Calculated properties

Calculations on nitrogen trapped by the aluminum vacancy in tetragonal titanium monoaluminide (P4/mmm, No. 123) (N uptake from NH$_3$ with H$_2$ evolution, at a site bordered by 1 Al and 4 Ti, counting the cost of creating the vacancy by moving one Al to its elemental phase) with r2SCAN (remark: not checked against measurements; run without spin, though r2SCAN would give the crystal moments) yield a heat of solution without zero-point correction of 0.96 eV and a dissolution energy including zero-point vibrational energy of 0.54 eV.

With r2SCAN with HSE06 band edges, we obtain for substitutional S on the N site (S$_{\mathrm{N}}$) in β-trisilicon tetranitride (Wyckoff 2c, CN = 3 (Si), d$_{avg}$ = 1.73 Å, μ$_i$ = μ$_i$(elemental phase)) (remark: not converged with the cell's size; not checked against measurements) a formation energy with the Fermi level at midgap of 4.15 eV and a favoured charge state with the Fermi energy at the middle of the band gap of 1 e.